First-principles data

NaNiNpS3 in Cmcm, no. 63 | r2SCAN meta-GGA | band centre from the Fermi level (filled shells, S 3p): -3.44 eV
Sc2ZrRu3 in P-3m1, no. 164 | r2SCAN meta-GGA | volume: 17 Å³/atom